Mg8Ni7RuRh8In8 in I-4m2; r²SCAN; atomic volume 15 Å³/atom
Y4Lu6Te15 in #12, temperature: 300, carriers: electrons, doping: 19; phonons at Γ and the response to a field (r2SCAN+D4); zero-frequency dielectric constant ε(0) given to AMSET 14.4; effective polar phonon frequency in energy units 20 meV
Ti2ScB6 in #166; r²SCAN; atomic volume 9 Å³/atom
BiTeOF7 in #9; HSE06; formation energy from the elements -2.0 eV/atom